1. LuScTa₂O₈ (Cm, No. 8): MS2 calculated minimum direct energy gap 4.310 eV
2. ordered Cs₂Hg₀.₅Cd₀.₅Te (R3̄m, No. 166), -2% (0001) biaxial strain: HSE06@PBE calculated minimum direct energy gap 2.367 eV
3. MgSO4 (Cmcm), -0.5% biaxial strain in the (001) plane: HSE06@PBE calculated minimum direct energy gap 8.025 eV
4. BaSnZr2O6 (P4/mmm), at 4 GPa: HSE06@PBE calculated minimum direct energy gap 4.302 eV